Simulation summary

Compound  Space group  System  Functional  Remark  Average electron effective mass [m0]  experiment
COTe  No. 160  under uniaxial strain of +1% in the [11-20] direction  rVV10  doubtful  0.95  -
Cs2K4I5Br  No. 38  -  r2SCAN  -  0.37  -
TaO2  No. 88  sheared by +1.5% between the [110] and [001] axes  HSEsol  -  1.11  -
CsCdCoH6  No. 149  under an applied pressure of 9 GPa  PBEsol  -  0.86  -
ordered K0.5Na0.5Sr0.5Ca0.5I3  No. 146  -  rMS-RPBEl  -  0.35  -
ordered SnTe0.25S1.75  No. 156  (0001)-plane biaxial strain: -1.5%  r²SCAN-L  -  0.47  -
9R-ZnS  No. 160  -  HISS  -  0.21  ZnS (phase not stated): electron mass = 0.28 m_e (300 K)
H2TeNF5  No. 4  -  rev-vdW-DF2  -  0.91  -
C14H6Br2O2  No. 2  under an applied pressure of 2 GPa  rVV10  doubtful  2.73  -
Sn2ZrPbO6  No. 99  under an applied pressure of 7.5 GPa  HSE06  -  0.32  -
KMgCuTe2  No. 13  -  PBEsol+D3(BJ)  -  0.53  -
ordered PbS0.4Se0.2Te0.4  No. 107  under an applied pressure of 2 GPa  LDA  -  1.13  -
zinc-blende MgSe  -  -  PBEsol  -  0.18  -
TlSbF6  No. 148  with the lattice vectors of TlUF6  HSE06  -  0.92  -
1T-HfSe2  No. 164  under uniaxial strain of +1.5% in the [1-100] direction  r²SCAN+D3(BJ)  doubtful  0.48  -
Ga3SbSe2Te4  No. 6  -  LDA  -  0.36  -
ScSb2O4Cl  No. 123  -  PBEsol  -  0.25  -
Mg2CdI6  No. 12  -  rMS-RPBEl  -  1.00  -
In6AsN5  No. 157  -  HSE06  -  0.05  -
wolframite-type MgWO4  -  (001)-plane biaxial strain: -0.5%  r²SCAN+rVV10  -  2.43  -
NaLiZnS2  No. 156  (0001)-plane biaxial strain: +1.5%  BLYP+D3  -  0.20  -
MnZr3O8  No. 166  -  r²SCAN+rVV10  -  0.66  -
Si2H7NS  No. 9  under biaxial strain of +1.5% in the (001) plane, other dimensions fixed  rVV10  -  0.47  -
Al4BP5  R3m  -  HSE12  doubtful  0.23  -
spinel ZnGa2O4  No. 227  under biaxial strain of +1.5% in the (001) plane, other dimensions fixed  r2SCAN  -  0.25  -
ordered Sn0.125Ge0.125Si0.75  No. 82  (100)-plane biaxial strain: -1.2%  PBEsol  doubtful: the gap is so narrow that the bands may be inverted  0.26  -
ordered In0.5Al1.5S0.5Te2.5  No. 8  -  r2SCAN  -  0.32  -
ordered Rb0.5Cs0.5AgTe  No. 164  -  r2SCAN  -  0.11  -
YVO4  I41/amd  -1% biaxial strain in the (100) plane  HSE06  -  1.07  -
Cu2NbVO6  R3  -  WC  -  1.98  -
Cs2Rb2KCuBi2  No. 166  -  HSE06  -  0.15  -
KCN  No. 160  under an applied pressure of 5 GPa  TM  -  0.77  -